- Rh4InSe8 (F-43m), I substituting for Se (3-fold site), 3.12% I: r²SCAN unit-cell parameter a 10.62 angstrom, ⟨d_NN⟩ (dopant site, 3-fold coordination) 2.676 angstrom, volume change per atom 0.533 %
- orthorhombic RhIn5 (No. 51), substitutional Ag on the In site (Ag_In) (site 1 of 4), 1 out of 20: r²SCAN unit-cell parameter a 9.055 angstrom, unit cell dimension b 4.063 angstrom, c-axis length 7.304 angstrom, ⟨d_NN⟩ (dopant site, 2-fold coordination) 2.806 angstrom, volume change per atom -1.271 %
- monoclinic Ag2CuAsSe4 (No. 5): r²SCAN unit-cell parameter a 8.444 angstrom, unit cell dimension b 10.91 angstrom, c-axis length 5.971 angstrom, ρ_calc 5.717 g/cm³, ⟨d_NN⟩ 2.453 angstrom, As–neighbour distance averaged over the 4 closest atoms 2.395 angstrom
- monoclinic Sn2Ge2SeTe3 (No. 8), substitutional Br on the Te site (Br_Te) (site 3 of 3), x_Br = 8.33%: r²SCAN unit-cell parameter a 15.11 angstrom, unit cell dimension b 4.283 angstrom, c-axis length 7.403 angstrom, ⟨d_NN⟩ (dopant site, 6-fold coordination) 3.233 angstrom, volume change per atom 0.227 %